Calculated properties

1. TiW4CN4 (space group P3m1): DFT (r2SCAN) density of states within about 0.2 eV of the Fermi energy 0.504 states/eV per atom
2. GaAl3N4 (space group Cm): PBE+D3 electron effective mass m* 0.31 m₀
3. Sn2SbPCl2, isolated sheet, using the Sn2AsPCl2 cell parameters: r2SCAN+SOC hole conductivity effective mass (directional harmonic mean) 0.157 m₀
4. palladium(II) selenide (space group P4_2/m): DFT (PBE) ΔH_f -0.3 eV atom⁻¹